Simulation summary

Q: What does DFT (PBEsol) give for Hf$_\text{Y}$ in trigonal YSc$_2$N$_3$ (P$\bar{3}$m1) (1 in 6)?
A: The a is 3.243 angstrom, the c is 15.84 angstrom, the average distance from the dopant site to its 6 nearest neighbors is 2.233 angstrom and the relative change in volume per atom is -1.449 %.

Q: What does DFT (PBE) give for Bi substituting for Sn (site 3 of 3) in SiSn (Imm2) (under -1.2% of biaxial strain in the (001) plane, 16.7% Bi)?
A: The a is 4.197 angstrom, the unit-cell parameter b is 4.246 angstrom, the c is 18.84 angstrom, the average distance from the dopant site to its 4 nearest neighbors is 2.841 angstrom and the relative change in volume per atom is 2.110 %.

Q: What does DFT (PBE) give for B$_\text{Si}$ in rhombohedral zinc silicon nitride (R3m) (25% B)?
A: The a is 3.013 angstrom, the c is 15.57 angstrom, the mean distance between the dopant and the closest atom is 1.442 angstrom and the relative change in volume per atom is -5.467 %.

Q: What does DFT (PBEsol) give for tetragonal Cu$_2$SiO$_4$ (I4$_1$/amd) (remark: doubtful)?
A: The a is 5.434 angstrom and the c is 10.00 angstrom.

Task: estimate the DFT (PBEsol) result for rhombohedral GaAl$_4$P$_3$As$_2$ (R3m).
Answer: a 3.925 angstrom, c 48.05 angstrom, crystallographic density D$_x$ 3.267 g/cc, nearest-neighbor distance averaged over all atoms 2.389 angstrom and shortest nearest-neighbor distance 2.372 angstrom

Q: What does DFT (PBE) give for rhombohedral cadmium metastannate (R32)?
A: The a is 5.652 angstrom, the c is 14.63 angstrom, the crystallographic density D$_x$ is 6.871 g/cc, the nearest-neighbor distance averaged over all atoms is 2.139 angstrom and the mean bond length at the Sn site for 6-fold coordination is 2.125 angstrom.
Experimentally, CdSnO3 (perovskite type, Pnma) has a density of 7.615 g/cm³ (X-ray cell volume).

Task: estimate the DFT (PBE) result for Bi$_\text{Se}$ in trigonal CdBeSeTe (P3m1) (1 in 9).
Answer: a 4.169 angstrom, c 7.022 angstrom, mean distance between the dopant and the closest atom 2.452 angstrom and relative change in volume per atom 1.480 %

Q: What does rev-vdW-DF2 give for GeSb2Te4 (R3m)?
A: The a is 4.281 angstrom and the c is 41.26 angstrom.

Q: What does DFT (PBEsol) give for S$_\text{N}$ in tetragonal Zr$_2$CN (P4/mmm) (1 in 8)?
A: The a is 3.294 angstrom, the c is 4.643 angstrom, the average distance from the dopant site to its 6 nearest neighbors is 2.475 angstrom and the relative change in volume per atom is 2.774 %.

Task: estimate the DFT (PBEsol) result for Ni$_\text{Co}$ in ThCr2Si2-type ScCo$_2$Si$_2$ (1 in 10).
Answer: a 3.725 angstrom, c 9.563 angstrom, average distance from the dopant site to its 4 nearest neighbors 2.249 angstrom and relative change in volume per atom 0.108 %

Task: estimate the DFT (PBE) result for P substituting for Ge in GeSi7 (P-43m) (1 in 8).
Answer: a 5.497 angstrom, average distance from the dopant site to its 4 nearest neighbors 2.366 angstrom and relative change in volume per atom -0.628 %

Q: What does DFT (PBE) give for Rh$_\text{Ni}$ in cubic Laves phase YNi$_2$ (1 in 16)?
A: The a is 7.212 angstrom, the average distance from the dopant site to its 6 nearest neighbors is 2.608 angstrom and the relative change in volume per atom is 0.987 %.

Q: What does DFT (PBE) give for cubic TiTaRu$_2$ (Fm$\bar{3}$m)?
A: The a is 6.256 angstrom.

Q: What does DFT (PBEsol) give for cubic KInSn (F$\bar{4}$3m)?
A: The a is 7.267 angstrom.

Q: What does PBE+D3(BJ) give for Nb substituting for Mo (next to 6 Se) in Mo2SSe3 (P3m1) (1 in 8)?
A: The a is 3.264 angstrom, the c is 12.43 angstrom, the average distance from the dopant site to its 6 nearest neighbors is 2.552 angstrom and the relative change in volume per atom is 0.411 %.

Q: What does rev-vdW-DF2 give for Nb$_\text{Mo}$ in ε-molybdic oxide (1 in 8)?
A: The a is 3.914 angstrom, the unit-cell parameter b is 3.719 angstrom, the c is 7.254 angstrom, the average distance from the dopant site to its 4 nearest neighbors is 1.914 angstrom and the relative change in volume per atom is 0.569 %.